Computed values

orthorhombic WNiIrCo [Ama2, orthorhombic] by AM05 (remark: doubtful: it includes the strain energy of another functional's geometry) -> heat of formation -0.2 eV per atom